Simulation summary

We ran rev-vdW-DF2 on solid Ga(C4H10NO)(Me)2 (C4H10NO has SMILES CNCCC[O-]) (molecular crystal, space group P21, 2 formula units per primitive cell) (remark: this method missed its lab check on differences between like compounds; melting and decomposition are ignored; this method overstates metal-organics' vapor pressures, on average over tenfold; this functional's sublimation energies depend on the pseudopotentials) and found that its common logarithm of the equilibrium vapor pressure in Pa at 25 °C is -3.5, its common logarithm of the equilibrium vapor pressure in Pa at 100 °C is 0.5, its common logarithm of the equilibrium vapor pressure in Pa at 150 °C is 2.3, its common logarithm of the equilibrium vapor pressure in Pa at 200 °C is 3.8 and its T_sub(P_vap = 1 Torr) is 417 K.
We ran rev-vdW-DF2 on cyclo[CH2CH2CH2CH2CH]* → cyclo[CH2CH2CH2CHCH]* + H* on Co(0001) and found that its carbon-hydrogen distance in the activated complex (bond being broken) is 1.44 Å, its magnitude of the TS imaginary frequency with the slab atoms held fixed is 759 cm⁻¹, its net adsorbate charge at the transition state from Bader analysis is -0.33 e and its ZPE correction to E_a,fwd is -0.11 eV.
We ran harmonic transition-state theory on r2SCAN+rVV10//rev-vdW-DF2 on the reaction MoOCl4* + SiH3* → MoOCl3* + SiH3Cl* on Si-terminated Mo3Si(110) (remark: the same calculation in rev-vdW-DF2 missed its lab check on barriers; further bonds break past the saddle) and found that its log10 of the site-normalized forward rate constant in s⁻¹ at unit coverages, 200 °C is 4.3, its log10 of the site-normalized forward rate constant in s⁻¹ at unit coverages, 300 °C is 5.8, its log10 of the site-normalized forward rate constant in s⁻¹ at unit coverages, 400 °C is 6.9 and its log10 of the site-normalized backward rate constant in s⁻¹ at unit coverages, 300 °C is 1.6.
When interstitial O in a stack of monoclinic HfO2(001) between TaC(001) electrodes (2.6 Å from the electrode's outer plane at interface 1, 7.5×10¹³ per cm²) is calculated with LAK (remark: one site in one model; the defect moves or rebonds away from this site; includes a wider rearrangement of the stack; only its sign was checked against measurements), the ΔΦ_e, positive for increasing effective work function is 0.33 eV.
We ran r2SCAN+rVV10 on Mo(CO)6 adsorbed on a full inhibitor layer of butanoic acid (bound by nPrCOOH + NH2* → C4H7O2* + NH3; 4.3 per nm²) on amorphous Si3N4 with 4.3 NH2 and 4.3 NH per nm² (1.16 nm² cell) (remark: not checked against measurements; one patch of a glass that a learned potential made; the slab has a lower form) and found that its energy of molecular adsorption, with negative values meaning bound is -0.51 eV.
We ran r2SCAN with spin–orbit coupling + Boltzmann transport with a constant relaxation time on Lu2ReC2 [Pnma, No. 62] (relaxed using the r2SCAN functional, b the shortest axis and c the longest) (remark: the same calculation in r2SCAN missed its lab check on Hall coefficients for a constant mean free path) and found that its ordinary low-field Hall coefficient R_H for B ∥ a at 295 K (negative for electrons) is -2.58 ×10⁻¹⁰ m³/C, its ordinary R_H at 295 K (H ∥ b, low-field limit, negative if electron-like) is 13.2 ×10⁻¹⁰ m³/C, its low-field ordinary R_H (295 K, H ∥ c) is -4.05 ×10⁻¹⁰ m³/C and its orientationally averaged weak-field ordinary Hall coefficient at 295 K is 2.21 ×10⁻¹⁰ m³/C.
When SiCl2N(C(CH3)(NCH(CH3)2))(CH(CH3)2)* → SiClN(C(CH3)(NCH(CH3)2))(CH(CH3)2)* + Cl* on the Co/Si-terminated CoSi2(110) surface is calculated with optB88-vdW//rev-vdW-DF2 (remark: not checked against measurements), the reaction energy with each species adsorbed separately is -0.20 eV.
When an O atom (bonded to 1 In and 3 Zn; to 1 In and 2 Zn without the defect; 2.41 Å from the defect) at interstitial H (charge -1; as H on metal; nearest metals In at 1.8 Å, In at 2.0 Å, In at 2.9 Å, Zn at 3.0 Å and Zn at 3.0 Å) in a-In–Ga–Zn–O with cation ratio In:Ga:Zn = 1:1:2 is calculated with DFT (r2SCAN) (remark: such values missed their lab check; a learned potential made the glass; usually not the lowest form at this charge; includes a lasting rearrangement of the glass; the sign means little, as η is near 1), the nuclear quadrupole coupling constant C_Q of ¹⁷O is 3.04 MHz and the quadrupolar asymmetry is 0.93.
We ran PBEsol at r2SCAN's lattice on C(O) in monoclinic HfO2 [P21/c, No. 14] (C1-symmetric defect at the 4-fold O site, q = -2) and found that its average distance between the defect C atom and 4 neighboring Hf atoms is 2.117 Å.
When gadolinium-doped AlN, hexagonal BN-like polymorph with planarity enforced, 33.3% cation-site doping (epitaxially strained to the (0001) plane of the wurtzite phase at -2% biaxial strain, single Al32Gd16N48 SQS) is calculated with DFT (r2SCAN) (remark: not checked against measurements), the a lattice parameter is 3.289 Å and the cell parameter c is 5.555 Å.
When La2Ni2In [P4/mbm, No. 127] (relaxed using the r2SCAN functional) is calculated with LAK, the v_F (Fermi-surface average) is 4.27 ×10⁵ m/s.
When the reaction In(CH3)3(g) + H* → In(CH3)2* + CH4(g) (exchange with a surface group; the molecule's C atom bonds to the surface group's H atom, and the rest of the molecule stays on the surface) at a surface N atom on hydrogen-covered GaN(000-1) (H-covered to 0.75 monolayer, 1.05 nm² periodic surface cell) is calculated with r2SCAN+rVV10 (remark: not checked against measurements), the adsorption energy before reaction (negative if bound) is -1.79 eV, the overall reaction energy, from separated reactants to separated products is -1.32 eV, the E(adsorbed products) − E(separated reactants), before desorption is -1.53 eV and the product desorption energy is 0.21 eV.
When V(O) in α-Al2O3 (defect charge of -2) is calculated with DFT (r2SCAN) (remark: such values missed their lab check), the O 1s binding energy shift relative to defect-free bulk in the initial-state approximation (single atom 2.8 Å from the defect centre) is -1.05 eV, the O 1s BE shift vs. the defect-free crystal in the initial-state approximation (single atom 2.9 Å from the defect centre, 3rd highest in value of 3 environments at this distance) is -1.98 eV, the initial-state O 1s core-level binding energy shift relative to the pristine crystal for an atom 2.9 Å from the defect center (2nd highest value among 3 inequivalent site types at that distance) is -0.84 eV, the initial-state O 1s core-level binding-energy shift relative to the perfect crystal (single atom 2.9 Å from the defect center, highest value among 3 inequivalent sites at that distance) is -0.71 eV, the O 1s binding energy shift relative to defect-free bulk in the initial-state approximation (single atom 3.0 Å from the defect centre) is -1.18 eV and the O 1s binding energy shift relative to defect-free bulk in the initial-state approximation (single atom 3.1 Å from the defect centre) is -1.08 eV.
We ran rev-vdW-DF2 on solid Zr(C16H20)(BH4)2 (C16H20 has SMILES CC(C)(c1ccc[cH-]1)C(C)(C)c1ccc[cH-]1) (molecular crystal, space group P-1, 2 formula units per primitive cell) (remark: this method missed its lab check on differences between like compounds; this functional's sublimation energies depend on the pseudopotentials) and found that its magnitude of the static lattice energy (vibrations neglected) is 135.3 kJ mol⁻¹, its enthalpy of sublimation at 298 K, estimated as the static sublimation energy minus 2RT is 130.4 kJ mol⁻¹, its rigid-molecule static sublimation energy (in-crystal molecular geometry) is 138.5 kJ mol⁻¹ and its negative of the intramolecular strain energy in the crystal is -3.2 kJ mol⁻¹.
We ran r2SCAN-D4/SMD//B3LYP-D4 on the reaction in water of the OH⁻ anion with the silicon nitride model compound Si(NH2)(OH)2-NHSiH3 to break the Si–N bond (3 added explicit waters, c(etchant) = 1 mol/L, along the associative path) (remark: this method missed its lab check; in ωB97M-V/SMD it lies below a neighboring minimum, so is no barrier from that side) and found that its G(TS4) − G(separated reactants) for H transfer at 25 °C is 24.1 kJ mol⁻¹ and its Gibbs energy of the fifth transition state relative to the separated reactants (Si-N breaks and H transfer, 25 °C) is 29.5 kJ/mol.
We ran HSE06 ΔSCF on r2SCAN+rVV10 geometries on a surface O atom (bonded to Si, and to Zr of the adsorbate; 0.1 Å above the adsorbate-free surface's top heavy atom) beside reacted Zr(NEt2)4 (turned into C16H42N4Zr (with H2 from the slab, on O)) on α-cristobalite SiO2(101) slab with single (Q3) silanols at a coverage of 4.9 nm⁻² (surface coverage 0.61 nm⁻²) (remark: its lab check passed, but had no case like this; other products may be lower) and found that its binding energy E_b of the oxygen 1s level with respect to the vacuum level of the surface without adsorbates (calibrated to one measured line) is 536.23 eV and its E_B(O 1s) − E_B(substrate O 1s) is -1.72 eV.
We ran ωB97X-D3(BJ) on gaseous GaMeCl2⁺ (doublet, cation of: dichloro(methyl)gallium) and found that its distance between the gallium and carbon atoms is 2.271 Å, its Ga–Cl interatomic distance (central atom to ligand) is 2.055 Å, its minimum bond angle θ(C–Ga–Cl) is 105 °, its maximum C-Ga-Cl angle is 106 ° and its Cl–Ga–Cl interatomic angle is 149 °.
We ran ωB97M-V//ωB97X-D3(BJ) on gaseous NbI5 (name: niobium pentaiodide) and found that its I(5p) character of the hole left by vertical ionisation is 100 % and its hole-orbital RMS radius (vertical ionisation) is 2.6 Å.
When the gas-phase reaction CH2ICHO → CH2CO + HI is calculated with transition-state theory on ωB97M-V with Lindemann falloff (remark: this method missed its lab check on main-group rates; spin-contaminated), the log₁₀ of the unimolecular rate constant k_uni (s⁻¹) at 300 °C in 100 Pa of N2 is -6.8.
We ran rev-vdW-DF2 on r2SCAN+rVV10 geometries on one Ir atom on free-standing graphene with a divacancy rebuilt as three pentagons and three heptagons (remark: not checked against measurements) and found that its activation energy for penetration of the sheet from the site where it lands is 1.83 eV.
We ran TASK on r2SCAN geometries on GaN in the P63mc structure containing 9.2×10²⁰ zinc impurities per cubic centimeter on 2.08% of the gallium lattice positions (periodic dopants in the neutral charge state, lattice vectors of the r2SCAN-relaxed undoped host, spin-orbit effects omitted) (remark: not checked against measurements) and found that its ΔE_V on doping (host-core aligned) is 0.118 eV, its Bloch character retained by the valence band edge is 87 %, its Zn contribution to the valence band maximum is 4.6 %, its doping-induced conduction band edge shift (aligned at the host cores) is 0.057 eV, its conduction-band-edge spectral weight after doping is 100 % and its Zn-projected weight of the conduction-band edge is 0.5 %.
When the reaction Ru(acac)2(CO)2(g) + 5 H2(g) → Ru(s) + 6 CO(g) + 6 CH4(g) (acac: acetylacetonate) is calculated with rev-vdW-DF2 (remark: this method missed its lab check, putting depositions too far uphill), the electronic energy of reaction is 2.10 eV, the Gibbs free energy of reaction at 200 °C and 1 bar partial pressure of each gas is -2.55 eV, the Gibbs free energy of reaction at 300 °C and 1 bar partial pressure of each gas is -3.54 eV and the Gibbs free energy of reaction at 400 °C and 1 bar partial pressure of each gas is -4.50 eV.
When an O atom (bonded to 3 In; 3.35 Å from the defect) at interstitial H (charge +1; as a hydroxyl; nearest metals In at 2.7 Å, In at 2.7 Å, In at 2.9 Å, Ga at 2.9 Å and In at 3.0 Å) in amorphous In-Ga oxide (In:Ga = 1:1) is calculated with LAK on r2SCAN geometries (remark: such values missed their lab check; a learned potential made the glass), the nuclear quadrupole coupling constant C_Q of ¹⁷O is 4.29 MHz.
We ran LAK on r2SCAN geometries on an In atom (bonded to 5 O; 3.57 Å from the defect) at interstitial H (charge +1; as a hydroxyl; nearest metals In at 2.4 Å, In at 2.5 Å, In at 2.6 Å, In at 2.8 Å and In at 3.3 Å) in amorphous In-Zn oxide (In:Zn = 5:1) (remark: such values missed their lab check, which had only other elements; a learned potential made the glass) and found that its ¹¹⁵In quadrupolar coupling constant C_Q is 255 MHz.
When one impact of a neutral 5 eV Ar atom on graphite (0001) substrate (θ_i = 45° from the normal, impact parameters b_1 = 1.42 Å and b_2 = 0.43 Å (both top-layer C), T_s = 0 K, at F_max on the projectile) is calculated with r2SCAN+rVV10 on r2SCAN geometries (remark: not checked against measurements; one trajectory, not a mean), the E_pot − E_pot(slab at rest, projectile at ∞) is 1.61 eV.
We ran r2SCAN+rVV10 on the etch step (*Si)2(*SiH)SiH + H2O(g) + H2O(g) → (*Si)(*SiH)SiH(OH) + *SiH + H2O(g) (H2O breaking the Si-Si back bond, with a second H2O as the proton's relay) on Si(100)-(2×1) passivated with one H per dimer atom (two per dimer) (cell area 1.18 nm²) (remark: this method missed its lab check on barriers) and found that its intrinsic activation energy (relative to the adsorbed reactant) is 1.62 eV, its relative energy of the transition state, with the separated reactants as zero is 0.96 eV, its E_TS − E_products(ads) is 1.43 eV and its effective activation energy E_a,eff (largest uphill climb from any state to a later one, desorption included) is 1.62 eV.
We ran ωB97M-V//PBE0-D3(BJ) on the gas-phase reaction TeH(nPr) → Te + C3H8 (remark: not checked against measurements; the products need a change of spin) and found that its ΔH‡_298K for a single step is 159.9 kJ mol⁻¹, its Gibbs free energy of activation at 298 K and 1 bar (one step) is 160 kJ mol⁻¹, its Gibbs free energy of activation at 500 K and 1 bar (one step) is 160 kJ mol⁻¹ and its Gibbs free energy of activation at 700 K and 1 bar (one step) is 161 kJ mol⁻¹.
We ran DFT (r2SCAN) on Ag migration by the vacancy mechanism in Nb2N [P-31m] (on Nb's site, paired with a vacancy of Nb) and found that its net atomic charge of Ag from Bader analysis, lowest-energy state is -0.18 e, its m_Ag, lowest-energy state is 0.0 Bohr magnetons, its ground-state relaxation volume is -2.6 Å3, its shortest Ag-N distance in the lowest-energy state is 2.33 Å and its shortest Ag-Nb distance in the lowest-energy state is 2.83 Å.
We ran RPBE ΔSCF on r2SCAN+rVV10 geometries on a surface W atom (bonded to 10 W, and to N and C of the adsorbate; 0.1 Å above the adsorbate-free surface's top heavy atom; one of 2 alike) beside intact adsorbed 1,3-dimethylimidazol-2-ylidene on bare W(110) (coverage 0.88 per nm²) (remark: its lab check passed, but had no case like this) and found that its binding energy of the W 4f7/2 photoemission line (zero at the Fermi level, calibrated using one measured line) is 31.48 eV and its E_B(W 4f7/2) − E_B(substrate W 4f7/2) is 0.09 eV.
We ran LAK on r2SCAN geometries on a Ga atom (bonded to 4 O; 3.93 Å from the defect) at interstitial H (charge -1; as H on metal; nearest metals Zn at 1.7 Å, Zn at 1.7 Å, Ga at 2.8 Å, Zn at 3.4 Å and Ga at 3.5 Å) in am-InGaZnO4 (remark: such values missed their lab check; a learned potential made the glass; usually not the lowest form at this charge; includes a lasting rearrangement of the glass) and found that its gallium-71 quadrupolar coupling C_Q is -14.4 MHz.
We ran DFT (r2SCAN) on a Zn atom (bonded to 4 O; 2.97 Å from the defect) at interstitial H (charge +1; as a hydroxyl; nearest metals Zn at 2.4 Å, Zn at 2.6 Å, Zn at 2.6 Å, Zn at 3.0 Å and Ga at 3.0 Å) in amorphous Ga-Zn oxide (Ga:Zn = 1:5) (remark: such values missed their lab check; a learned potential made the glass; the sign means little, as η is near 1) and found that its ⁶⁷Zn quadrupole coupling constant (C_Q) is 19.0 MHz and its quadrupolar asymmetry is 0.90.
When an O atom (bonded to 3 In and 1 Ga; 3.63 Å from the defect) at interstitial H (charge +1; as a hydroxyl; nearest metals In at 2.7 Å, In at 2.8 Å, In at 2.8 Å, In at 3.0 Å and In at 3.0 Å) in amorphous indium-gallium oxide (3:1 In:Ga) is calculated with DFT (r2SCAN) (remark: such values missed their lab check; a learned potential made the glass; includes a lasting rearrangement of the glass), the nuclear quadrupole coupling constant C_Q of ¹⁷O is 1.61 MHz and the quadrupolar asymmetry is 0.44.